DFT results

| crystal | space group | case | theory | remark | result |
|---|---|---|---|---|---|
| c-boron monophosphide | - | Ta_B, charge +2, Ta relaxed off the site | HSE06 hybrid DFT | from a small supercell, whose images affect the defect strongly | minimum principal value of the onsite force-constant tensor Φ_ii of the tantalum atom 11.1 eV/Å²; intermediate principal on-site spring constant k_mid of tantalum 34.1 eV/Å²; on-site force constant of Ta along the stiffest direction 34.1 eV/Å² |
| 4H-carborundum | - | Ta_Si, 4H polytype, quasi-cubic (k) Si site, charge +1 | HSE06 hybrid DFT | from a small supercell, whose images affect the defect strongly | minimum principal value of the onsite force-constant tensor Φ_ii of the tantalum atom 30.1 eV/Å²; intermediate principal on-site spring constant k_mid of tantalum 36.3 eV/Å²; on-site force constant of Ta along the stiffest direction 36.3 eV/Å² |
| alpha-gallium sesquioxide | R-3c, rhombohedral | Ta_Ga, charge +2 | r2SCAN meta-GGA | - | minimum principal value of the onsite force-constant tensor Φ_ii of the tantalum atom 30.9 eV/Å²; intermediate principal on-site spring constant k_mid of tantalum 36.0 eV/Å²; on-site force constant of Ta along the stiffest direction 36.0 eV/Å² |
| wurtzite aluminium nitride | - | Ta_i, charge +5 | r2SCAN meta-GGA | - | minimum principal value of the onsite force-constant tensor Φ_ii of the tantalum atom 34.1 eV/Å²; intermediate principal on-site spring constant k_mid of tantalum 34.1 eV/Å²; on-site force constant of Ta along the stiffest direction 40.0 eV/Å² |
| wurtzite zinc monoxide | P63mc, hexagonal | Ta_Zn, charge +3 | DFT (PBEsol) | - | minimum principal value of the onsite force-constant tensor Φ_ii of the tantalum atom 39.2 eV/Å²; intermediate principal on-site spring constant k_mid of tantalum 45.4 eV/Å²; on-site force constant of Ta along the stiffest direction 45.4 eV/Å² |
| cubic aluminium arsenide | - | Ta_Al, neutral, 2 unpaired electrons | r2SCAN meta-GGA | - | Ta self-force constant (same in all directions) 14.7 eV/Å² |
| zinc blende indium monophosphide | F-43m, cubic | Ta_In, neutral, 2 unpaired electrons | DFT (PBEsol) | from a small supercell, whose images affect the defect strongly | Ta self-force constant (same in all directions) 16.2 eV/Å² |
| c-boron nitride | - | Ta_B, neutral, 2 unpaired electrons | r2SCAN meta-GGA | - | Ta self-force constant (same in all directions) 35.9 eV/Å² |
| monoclinic hafnium(IV) oxide | P21/c, monoclinic | Ta_Hf, charge +1 | HSE06 hybrid DFT | - | minimum principal value of the onsite force-constant tensor Φ_ii of the tantalum atom 31.0 eV/Å²; intermediate principal on-site spring constant k_mid of tantalum 31.3 eV/Å²; on-site force constant of Ta along the stiffest direction 32.5 eV/Å² |
| zinc blende Ge0.5Si0.5 | - | Ta_Si, ordered model, charge +1, Ta relaxed off the site, like an interstitial beside a vacancy | HSE06 hybrid DFT | from a small supercell, whose images affect the defect strongly | minimum principal value of the onsite force-constant tensor Φ_ii of the tantalum atom 13.0 eV/Å²; intermediate principal on-site spring constant k_mid of tantalum 16.2 eV/Å²; on-site force constant of Ta along the stiffest direction 18.2 eV/Å² |